Calculated properties

When Sn on Mg's site in MgZnO2 (space group Pmc21) (an ordered alloy) is calculated with DD-RSH-CAM, the closest tin–oxygen distance, charge state +2 is 1.94 Å, the distance of the Sn atom from the lattice site, charge +2 is 0.04 Å, the closest tin–oxygen distance, charge state +1 is 2.02 Å, the distance of the Sn atom from the lattice site, charge +1 is 0.01 Å, the closest tin–oxygen distance, charge state 0 is 2.09 Å and the distance of the Sn atom from the lattice site, charge 0 is 0.09 Å.